Simulation summary

Within GGA-PBEsol, orthorhombic Mg₃ZnTeSe₃ [Imma, no. 74] (remark: doubtful: the cell and its end members may not have kept one structure) is found to have an energy of mixing ΔE_mix (reference states: Mg₃ZnTe₄ and Mg₃ZnSe₄, both in space group Cmmm) of 26.43 meV/atom.
Mg3ZnTe2Se2 [Cmmm] was studied in optB88-vdW (remark: doubtful: it includes the strain energy of another functional's geometry), where its energy of mixing ΔE_mix (reference states: Mg₃ZnTe₄ and Mg₃ZnSe₄, both in space group Cmmm) equals 33.43 meV/atom.